Calculated properties

At the HSE level, rock-salt ZrN ([001], [110] shear strain component = +4.5%) shows a theoretical energy band gap of 0.00 eV. Measurements on unstrained ZrN (NaCl type, Fm-3m) find a band gap of 0 eV (a metal, no gap).
At the GGA-PBEsol level, PbZrO₃ (space group No. 167) (remark: doubtful: two programs disagree under PBEsol) shows a theoretical energy band gap of 2.68 eV.
According to r²SCAN, CdZn₅S₄Se₂ (space group No. 156) ([0001], [11-20] shear strain component = +6.75%) has a static dielectric constant κ of 9.1.
At the GGA-PBEsol level, Ti5W (space group P4/mmm) shows a volume per atom of 16.4 A^3/atom.
According to PET-OMat-S (machine-learned potential), ordered Sr₀.₅Ca₀.₅Sb₂ (space group No. 2) (-0.5% (001) biaxial strain) (remark: without LO-TO splitting) has a highest phonon wavenumber at q = 0 (without LO–TO splitting) of 160 cm-1.
At the MACE-MPA-0 (machine-learned potential) level, Pb2HfO4 (space group P42/mbc) shows a volume per atom of 18.6 A^3/atom.
At the PET-OMat-S (machine-learned potential) level, LaCuZn₂Al (space group No. 44) (remark: without LO-TO splitting) shows a highest phonon wavenumber at q = 0 (without LO–TO splitting) of 242 cm-1.
At the r²SCAN level, GdAg₂Si₂ (space group No. 139) shows a volume per atom of 18.6 A^3/atom.
At the HSE level, Cs₂AuCl (space group No. 160) shows a theoretical Eg (direct) of 3.604 eV.
At the r²SCAN level, CsBiS₂ (space group No. 160) shows a volume per atom of 30.8 A^3/atom.
At the r2SCAN+D3(BJ) level, V₃Cu₂ (space group No. 139) shows a volume per atom of 12.3 A^3/atom.
According to rev-vdW-DF2, CaZr₂Ni₂ (space group No. 139) has a volume per atom of 20.1 A^3/atom.
According to HSE, VGeAs (space group I4mm) has an electronic DOS in a window of about ±0.2 eV centered on the Fermi energy of 0.201 states/eV per atom and a mean Fermi velocity ⟨vF⟩ of 3.208 10⁵ m/s.
According to GGA-PBEsol, Zr₂TaRh (space group No. 65) has an electronic DOS in a window of about ±0.4 eV centered on the Fermi energy of 0.888 states/eV per atom.
At the r²SCAN level, Sr₂ZrNbO₆ (space group No. 6) (at the lattice parameters of Sr₂ZrTiO₆) shows an average nearest-neighbor distance of 2.038 Å and an average distance from the Nb site to its 5 nearest neighbors of 2.005 Å.
At the PBEsol+DMFT level, Ta₄WV (space group No. 123) shows a long-time d-shell moment in the paramagnet (maximum over sites) of 0.504 μB, an instantaneous d-shell moment (maximum over sites) of 1.906 μB and a quasiparticle mass renormalisation of 1.148.
According to PET-MAD-S 1.6+D3(BJ) (machine-learned potential), Ba₄Ge₃O₁₀ (space group No. 139) (-1.5% [110] uniaxial strain) (remark: without LO-TO splitting) has a highest phonon wavenumber at q = 0 (without LO–TO splitting) of 608 cm-1.
At the WC level, Hf₂Zr₂O (space group No. 164) shows an electronic DOS in a window of about ±0.2 eV centered on the Fermi energy of 0.834 states/eV per atom.
According to r²SCAN, AlGa2P2Sb (space group Imm2) has an ω_max(Γ) of the simulation cell of 409.3 cm-1.
According to r2SCAN+SOC, Mo₂Rh₃Ag₃ (space group No. 38) has a volume per atom of 15.4 A^3/atom.
At the optB86b-vdW level, NiAl₃ (space group No. 2) shows an electronic DOS in a window of about ±0.4 eV centered on the Fermi energy of 0.456 states/eV per atom.
According to HSE, Al₄P₃N (space group No. 221) has an E_form of -0.21 eV/atom.
At the GGA-PBEsol level, tetragonal scheelite BiVO4 (space group I41/a) shows a one-third of the trace of the high-frequency dielectric tensor of 7.199, an isotropically averaged refractive index n(λ → ∞) of 2.683 and an optical birefringence (extraordinary minus ordinary) of -0.223. Experimentally, BiVO4 (phase not stated) has a refractive index of 2.45 (single crystal, at 670 nm, mean refractive index).
According to LDA, Si2Se (space group Cmcm) (at 2 GPa) (remark: without LO-TO splitting) has a highest phonon wavenumber at q = 0 (without LO–TO splitting) of 533 cm-1.